Simulation summary

Mg3ZnGe2O8 [R-3m, rhombohedral]
functional: HSE06 hybrid DFT
average electron effective mass: 0.32 m_0

Ge4S2SeTe [P21/m, monoclinic], (010) slab, 9.8 Å film
functional: WC
ionisation energy: 4.7 eV

Na3CrCl6 [P-31c], Br substituting for Cl, 1 in 24
functional: MS1
net magnetic moment of the simulation cell (spin only): 12 Bohr magnetons
maximum spin magnetic moment on a single atom: 2.914 Bohr magnetons

WReS2Se2 [Cm, monoclinic]
functional: r2SCAN+D3(BJ)
formation energy: -0.5 eV per atom

MgCd2Te3 [Cc, monoclinic]
functional: DFT (PBEsol)
average electron effective mass: 0.10 m_0

Ti3TaW4 [Cmm2, orthorhombic]
functional: EAM (force field)
G_VRH: 84.26 GPa
Hill Young's modulus E_H: 220.3 GPa
ν (Hill average): 0.307
v_L (polycrystal): 4.807 km/s
polycrystalline transverse sound velocity: 2.535 km/s
elastic Debye temperature θ_D: 329.6 K

L12 Fe3Ge, Cd-on-Ge substitution, 1 in 8
functional: DFT (PBEsol)
unit-cell parameter a: 3.605 Å
average distance from the dopant site to its 12 nearest neighbors: 2.596 Å
ΔV/V (per-atom volumes): 1.815 %

Mo2IrCo [P4/mmm], Ni substituting for Co, 1 in 8
functional: HSE06 hybrid DFT
ΔE_sub: -0.6 eV

MoRh3Zn2 [P4/mmm, tetragonal], (110) slab, 6.0 Å film
functional: DFT (PBEsol)
work function: 4.8 eV

Tl2Cu2GeTe4 [Fmm2], (110) surface, 4.1 Å film
functional: HSE06 hybrid DFT
computed VBM–CBM gap: 1.2 eV

CaBe2Ge2-type SrPd2Sb2, (100) slab, 13.9 Å film
functional: HSE06 hybrid DFT
remark: doubtful: it includes the strain energy of another functional's geometry
surface energy: 0.7 J/m²

BaNi2Ge [P63/mmc, hexagonal], (10-10) slab, 10.7 Å film
functional: DFT (PBEsol)
work function: 3.1 eV

Ir4Pt5 [I4/mmm, tetragonal]
functional: r2SCAN meta-GGA
average volume per atom: 15 A^3/atom

Sc3AsTe [P21/m, monoclinic], (010) slab, 7.9 Å film
functional: DFT-LDA
work function: 3.3 eV

HfCo4Al3 [P4/mmm, tetragonal]
functional: r2SCAN meta-GGA
unit-cell parameter a: 4.135 Å
lattice parameter c: 5.827 Å

WC-type molybdenum monocarbide, Hf-on-Mo substitution, 1 in 18
functional: r2SCAN+SOC
electronic density of states near the Fermi level (within about 0.4 eV): 0.283 states/eV per atom